Crystal & Symmetry & Case & Method & Remark & Result \\
\hline
Zr(CH3C(CH2)CH3)I3 adsorbed on Al-terminated D023-ZrAl3(110) & - & - & RPBE//rev-vdW-DF2 & the same calculation in rev-vdW-DF2 missed its lab check & formation energy w.r.t. Zr(s) + CH₄(g) + HI(g) + H₂(g) -1.12 eV \\
fluorinated hexagonal La2O3(0001), with 15.0 F per nm² & - & band of the antisymmetric La-O stretch of O bonded to three La (one mode per cell), 1.2 nm² cell & rev-vdW-DF2 & one of several forms of this termination & average length of the stretching bonds 2.340 angstrom \\
bare Cu(110) & - & ordered monolayer of the thiol C6H6S (R-SH → RS* + ½ H2, R = phenyl), 4.46 molecules per nm², 2 per cell & r2SCAN+rVV10 on rev-vdW-DF2 geometries & not checked against measurements & bare-surface work function Φ_0 4.55 eV \\
amorphous In-Zn-O with In:Zn = 5:1 & - & O atom (bonded to 4 In; 3.43 Å from the defect) at interstitial H (charge -1; as H on metal; nearest metals In at 1.8 Å, In at 2.3 Å, In at 2.5 Å, In at 3.1 Å and In at 3.1 Å) & r2SCAN meta-GGA & such values missed their lab check; a learned potential made the glass; usually not the lowest form at this charge; includes a lasting rearrangement of the glass & ¹⁷O quadrupolar coupling constant C_Q -2.22 MHz; EFG tensor asymmetry 0.82 \\
uncoated AlN(101̄0) substrate & - & ordered monolayer of the carboxylic acid C3H6O2 (R-COOH → RCOO* + H*, R = ethyl, H* on a surface anion), 2.59 molecules per nm², 2 per cell & BEEF-vdW on rev-vdW-DF2 geometries & not checked against measurements & SAM formation energy per molecule vs the unfunctionalized surface and gas-phase precursor (negative if exothermic) -4.43 eV \\
gallium nitride & P6₃mc, #186 & Ca substituting for Ga at a c-type threading screw dislocation (TSD), Burgers vector [0001], line along [0001], lowest core structure found, one defect per 10.4 Å of line & HSE06 on r2SCAN geometries & the same calculation in r2SCAN missed its lab check in Si & defect–dislocation binding energy at E_F = E_V + 1.36 eV, positive for attraction 2.41 eV; defect–dislocation binding energy at E_F = E_V + 3.07 eV, positive for attraction 1.73 eV \\
Mn_2/θ-TaN(0001):NH (1 ML, on the next N sites) & - & - & DFT (PBEsol) & an idealized termination; the same calculation in r2SCAN+rVV10 missed its lab check; reactions weren't searched for, so a lower one may exist & ΔE (surface-bond-breaking vs lowest-energy intact configuration) -1.23 eV \\
amorphous WO3 & - & one H2 molecule, at one cell's bottleneck, centred 3.45 Å from the nearest atom of the undisturbed glass, closest contact H to O 3.09 Å & PBE0-D3(BJ) on r2SCAN+rVV10 geometries & not checked against measurements; a learned potential made the glass; its cells are open ones, with large voids; the top is approximate, as no saddle converged & percolation barrier for permeation through the glass, measured from the free gas -0.07 eV; bottleneck energy of the easiest diffusion path through the glass, relative to the most stable site 0.13 eV \\